First-principles data

| Crystal | Symmetry | Theory | Result |
|---|---|---|---|
| Na2ZnPO5H | P21/c, No. 14 | DFT-r2SCAN | root-mean-square displacement of sodium atoms along a at 298 K 0.128 angstrom; √⟨u_b²⟩ of Na at 298 K 0.137 angstrom; square root of the c-axis mean-square displacement (MSD) of Na at 298 K 0.131 angstrom; root-mean-square displacement of zinc atoms along a at 298 K 0.099 angstrom; √⟨u_b²⟩ of Zn at 298 K 0.100 angstrom; square root of the c-axis mean-square displacement (MSD) of Zn at 298 K 0.103 angstrom |
| GdCuOSe | P4/nmm | DFT-r2SCAN | square root of the c-axis mean-square displacement (MSD) of Se at 298 K 0.095 angstrom; Se RMS displacement ⊥ c at 298 K 0.102 angstrom |
| Mg4CaS5 | C2/m, No. 12 | DFT-r2SCAN | root-mean-square displacement of calcium atoms along a at 298 K 0.085 angstrom; √⟨u_b²⟩ of Ca at 298 K 0.082 angstrom; square root of the c-axis mean-square displacement (MSD) of Ca at 298 K 0.084 angstrom; root-mean-square displacement of magnesium atoms along a at 298 K 0.097 angstrom; √⟨u_b²⟩ of Mg at 298 K 0.098 angstrom; square root of the c-axis mean-square displacement (MSD) of Mg at 298 K 0.098 angstrom |
| CaMg(TeO3)2 | C2/c | DFT-r2SCAN | root-mean-square displacement of calcium atoms along a at 298 K 0.097 angstrom; √⟨u_b²⟩ of Ca at 298 K 0.093 angstrom; square root of the c-axis mean-square displacement (MSD) of Ca at 298 K 0.111 angstrom; root-mean-square displacement of magnesium atoms along a at 298 K 0.133 angstrom; √⟨u_b²⟩ of Mg at 298 K 0.100 angstrom; square root of the c-axis mean-square displacement (MSD) of Mg at 298 K 0.113 angstrom |